compound & space group & case & functional & remark & result \\
\hline
YMnFeSi$_2$ & I$\bar{4}$m2 & - & PBEsol & - & lowest optical phonon frequency at Γ (imaginary shown as negative) 169.7 cm-1 \\
ScPt$_6$Zn & P4/mmm & Ga dopant on a Zn site, 1 out of 4 & r2SCAN+SOC & - & average DOS within approximately ±0.4 eV of the Fermi level 0.630 states/eV per atom \\
MgMnRhPt & F$\bar{4}$3m & - & HSE06 & - & average DOS within approximately ±0.2 eV of the Fermi level 0.222 states/eV per atom; spin polarisation near the Fermi level -22.98 %; largest on-site spin moment 4.259 μ_B \\
Cd5Hg3S4Se4 & R3m & P substituting for Se (site 2 of 4), 1 in 12 & PET-MAD-S 1.6 (machine-learned potential) & - & substitutional energy 1.27 eV \\
(010) ZrSnO$_4$ surface & C2/c & 10.6-Å-thick slab & HISS & - & conduction band minimum below the vacuum level 3.72 eV \\
Fe$_2$SnBiO$_6$ & R3 & neutral vacant Fe site (3-fold site), supercell of 40 atoms & r²SCAN & not the ground state & mean radial shift ⟨Δr⟩ of the defect's first neighbours (negative if inward) 0.231 Å; maximum host-atom displacement Δr$_{max}$ 0.340 Å \\
ordered CsCaAs$_{0.25}$P$_{0.25}$Sb$_{0.5}$ & I4mm & - & PET-OMat-S (machine-learned potential) & - & polycrystalline transverse sound velocity 1.647 km/s; Debye temperature from elastic constants 158.7 K \\
Ta$_3$W & - & (110) slab, ~9 Å thick, outermost W replaced by Re & r²SCAN & - & average DOS within approximately ±0.2 eV of the Fermi level 0.918 states/eV per atom \\
(100) ordered Cd$_{0.8}$Zn$_{0.2}$S$_{0.8}$Te$_{0.2}$ surface & Imm2 & 8.3-Å-thick slab & HSE03 & - & E$_{vac}$ − E$_{VBM}$ 5.48 eV \\
Pd$_6$Au$_5$In & Immm & - & PBEsol & - & Debye temperature from elastic constants 225.8 K \\
YGa3Al2 & P-3m1 & - & MACE-MPA-0 (machine-learned potential) & - & lowest optical phonon frequency at Γ (imaginary shown as negative) 81.41 cm-1 \\
Au$_5$Cu$_3$ & P4/mmm & - & EAM (force field) & without LO-TO splitting & top zone-centre optical mode 189 cm-1 \\
RhPt$_3$Cu$_{12}$ & P4/mmm & Ni dopant on a Cu site (site 3 of 5), dopant: Ni, 8.33% & r²SCAN & - & lattice parameter a 3.670 Å; lattice constant c 14.66 Å; average distance from the impurity site to the 12 nearest atoms 2.587 Å; atomic volume change ΔΩ/Ω$_0$ -0.508 % \\
TlSe-type In$_{0.5}$Ga$_{0.5}$Te & - & Ni dopant on an In site, 1 out of 8 & PBEsol & doubtful: the moment doesn't fit the electron count, so bands are partly filled on this k-mesh & net μ$_{spin}$ per cell 0.851 μ_B; largest on-site spin moment 0.649 μ_B \\
(101) Hf$_5$Fe$_4$Cu surface & P4/mmm & 6.1-Å-thick slab & PBEsol & - & calculated VBM–CBM gap 0.00 eV \\
(010) ordered Sc$_{0.5}$Ga$_{0.25}$Al$_{0.25}$N surface & C2/m & 4.6-Å-thick slab & HSE06 & - & surface energy γ 2.85 J/m2 \\
Cu$_2$MnSiS$_4$ & I$\bar{4}$2m & neutral Cu on the Si site, supercell of 32 atoms & r²SCAN & - & mean radial shift ⟨Δr⟩ of the defect's first neighbours (negative if inward) 0.103 Å; maximum host-atom displacement Δr$_{max}$ 0.115 Å \\
Ca$_3$Pt$_2$Ge$_3$ & P2$_1$/m & neutral vacant Ge site (9-fold site), supercell of 32 atoms & r²SCAN & - & maximum host-atom displacement Δr$_{max}$ 0.344 Å \\
CaPtSiGe2 & I4mm & - & r²SCAN & - & average DOS within approximately ±0.4 eV of the Fermi level 0.294 states/eV per atom \\
wolframite-type MgMoO4 & P2/c & - & r2SCAN+rVV10 & - & electron band mass 1.80 mₑ \\
NiAu$_3$As$_8$ & R$\bar{3}$ & Pd dopant on an Au site, dopant: Pd, 16.7% & r²SCAN & - & average DOS within approximately ±0.4 eV of the Fermi level 0.387 states/eV per atom \\
PdAu12In6 & R-3 & (0001) surface, 8.0 Å film & HSE06 & doubtful & average DOS within approximately ±0.2 eV of the Fermi level 0.235 states/eV per atom \\
ordered Cd$_{0.875}$Hg$_{0.125}$S$_{0.75}$Se$_{0.25}$ & P3m1 & P dopant on a Se site (next to 4 Cd), 1 out of 6 & PBEsol & doubtful & net μ$_{spin}$ per cell 0.190 μ_B; largest on-site spin moment 0.052 μ_B \\
(100) Sc$_2$CoAl$_4$Ge$_2$ surface & I4/mmm & 4.0-Å-thick slab & HSE06 & - & calculated VBM–CBM gap 0.00 eV \\
Ta$_4$Mo$_3$ & I4/mmm & neutral vacant Ta site (8-fold site), supercell of 35 atoms & HSE06 & - & average DOS within approximately ±0.4 eV of the Fermi level 0.752 states/eV per atom \\
(101) NbV$_4$Pt$_5$ surface & P4/mmm & 10.7-Å-thick slab & PBEsol & - & surface energy γ 2.89 J/m2 \\
Sc$_9$ZrIn$_2$ & P4/mmm & Y dopant on a Sc site (site 1 of 4), 1 out of 18 & r2SCAN+SOC & - & substitutional energy 0.32 eV \\
RuPtNi$_2$ & P4/mmm & - & WC & doubtful & mean Fermi speed 2.932 10⁵ m/s \\
(110) CoNiAs surface & F$\bar{4}$3m & 7.6-Å-thick slab & vdW-DF3-opt1 & - & average DOS within approximately ±0.2 eV of the Fermi level 0.881 states/eV per atom \\
strontium peroxide (SrO$_2$) & Cmcm & Mg dopant on a Sr site, dopant: Mg, 25% & DD-r2SCANH & - & calculated maximum gap around the Fermi energy 7.410 eV; calculated occupied-unoccupied gap 7.410 eV \\
niobium metal (Nb) & Im$\bar{3}$m & substitutional Lu dopant, 1 out of 32 & r²SCAN & - & average DOS within approximately ±0.4 eV of the Fermi level 1.385 states/eV per atom \\
(100) ScW surface & P4/nmm & 11.2-Å-thick slab & r2SCAN+SOC & - & work function 3.51 eV \\